DFT results

With r2SCAN+rVV10, we obtain for one Kr atom in densified amorphous SiO2 (at one cell's bottleneck, in a ring of 8 Si and 8 O atoms, centred 1.84 Å from the nearest atom of the undisturbed glass, closest contact Kr to O 2.57 Å) (remark: not checked against measurements; the glass is a bond-switching model) an overall permeation barrier along the optimal minimum-energy path (MEP) through the glass, referenced to the isolated gas species of 2.15 eV, an activation energy for diffusion, from the most stable site to the top of the easiest path through the glass of 2.37 eV and a permeation-barrier zero-point correction ΔE_ZPE of 0.02 eV.
With r2SCAN on r2SCAN+rVV10 geometries, we obtain for one He atom in organosilicate glass (SiCOH) with two methyl groups to three Si (modelled as Si27C18O45H54) (remark: not checked against measurements; the glass is a bond-switching model; in some cells the gas only turns or shifts at the saddle, or a lower path may be missing, or what the saddle joins is unconfirmed, or the barrier is only a lower bound for its path) a median of E_TS − E_gas for permeation over 5 cells (TS: highest point of the easiest path through the glass, gas: free-gas reference state) of 0.12 eV and a median migration energy E_m of 5 model cells (deepest site to the peak of the lowest-barrier path across the glass) of 0.12 eV.
With r2SCAN on r2SCAN+rVV10 geometries, we obtain for one CH4 molecule in amorphous carbon-doped silicon oxide (SiCOH) with a methyl/Si molar ratio of unity (represented by Si22C22O33H66) (remark: not checked against measurements; the glass is a bond-switching model; in some cells what the saddle joins is unconfirmed, or the top is approximate, as no saddle converged, or the gas only turns or shifts at the saddle, or a lower path may be missing, or one of the path's saddles is unconfirmed, so the barrier may be too low) a median of E_TS − E_gas for permeation over 5 cells (TS: highest point of the easiest path through the glass, gas: free-gas reference state) of 0.52 eV and a median migration energy E_m of 5 model cells (deepest site to the peak of the lowest-barrier path across the glass) of 0.56 eV.
With r2SCAN on r2SCAN+rVV10 geometries, we obtain for one Ar atom in organosilicate glass (SiCOH) with 25% of the bridging O atoms replaced by CH2 (Si32C16O48H32 supercell) (at the bottleneck in one glass model, encircled by 10 Si, 3 C and 7 O atoms, centred 1.68 Å from the closest atom of the undistorted host, tightest contact 2.31 Å from guest Ar to host H) (remark: not checked against measurements; the glass is a bond-switching model) an overall permeation barrier along the optimal minimum-energy path (MEP) through the glass, referenced to the isolated gas species of 1.29 eV and an activation energy for diffusion, from the most stable site to the top of the easiest path through the glass of 1.38 eV.